{"compound": "Ga4TeSe3", "space_group": "Pm", "method": "MS-B86bl", "hole eff. mass (directional harmonic avg.) [mₑ]": 0.199}
{"compound": "HgMgS2", "space_group": "P3m1", "method": "GLLB-SC", "hole eff. mass (directional harmonic avg.) [mₑ]": 0.455}
{"compound": "NbRb3Se4", "space_group": "I-43m", "method": "DFT (r2SCAN)", "hole eff. mass (directional harmonic avg.) [mₑ]": 1.278}
{"compound": "ClCs5F4", "space_group": "C2/m", "method": "rMS-RPBEl", "remark": "doubtful", "hole eff. mass (directional harmonic avg.) [mₑ]": 5.843}
{"compound": "CdMg2PbSSe2Te", "space_group": "P1", "method": "DFT (PBEsol)", "hole eff. mass (directional harmonic avg.) [mₑ]": 0.576, "VRH shear modulus G [GPa]": 10.40, "Young's modulus (Voigt–Reuss–Hill average) [GPa]": 28.15, "largest normal-mode wavenumber at the simulation cell's Brillouin-zone center [cm^-1]": 319.6, "mixing enthalpy with respect to Cm PbCd3TeSSe2 and Cm PbMg3TeSSe2 [meV/atom]": 1.076, "νH": 0.353}
{"compound": "Fr2SeS2", "space_group": "Cmc21", "method": "DFT (r2SCAN)", "hole eff. mass (directional harmonic avg.) [mₑ]": 3.340, "largest normal-mode wavenumber at the simulation cell's Brillouin-zone center [cm^-1]": 377.7, "mixing enthalpy with respect to Cmc21 Fr2Se3 and Cmc21 Fr2S3 [meV/atom]": -1.229}
{"compound": "Sr5AsP7", "space_group": "Cm", "method": "DFT (r2SCAN)", "hole eff. mass (directional harmonic avg.) [mₑ]": 0.688}
{"compound": "Mg2ZnCdS4", "space_group": "I-4", "method": "EV93", "hole eff. mass (directional harmonic avg.) [mₑ]": 0.650}
{"compound": "Cd2Hg2SeTe3", "space_group": "P3m1", "method": "hybrid DFT (HSE06)", "remark": "doubtful: the gap is so narrow that the bands may be inverted", "hole eff. mass (directional harmonic avg.) [mₑ]": 0.096}
{"compound": "CaF6Pb2", "space_group": "Immm", "method": "r2SCAN+rVV10", "hole eff. mass (directional harmonic avg.) [mₑ]": 2.971}
{"compound": "SSe2Si2Te", "space_group": "Cm", "method": "r2SCAN+D3(BJ)", "remark": "doubtful", "hole eff. mass (directional harmonic avg.) [mₑ]": 1.643}
{"compound": "HgMgO2", "space_group": "C2/c", "method": "DFT (r2SCAN)", "hole eff. mass (directional harmonic avg.) [mₑ]": 1.116}